Formula & Space group & Functional & Result \\
\hline
rhombohedral Y$_{2}$Fe$_{17}$N$_{3}$ & R-3m & DFT-r2SCAN & states at the Fermi level per eV per atom of its element (Y 4d) 0.32; states at the Fermi level per eV per atom of its element (Fe 3d) 0.34; states at the Fermi level per eV per atom of its element (N 2p) 0.26 \\
Mg$_{3}$Cu$_{2}$Al$_{7}$ intermetallic & R-3m & DFT-r2SCAN & states at the Fermi level per eV per atom of its element (Cu 3d) 0.061; states at the Fermi level per eV per atom of its element (Al 3p) 0.25 \\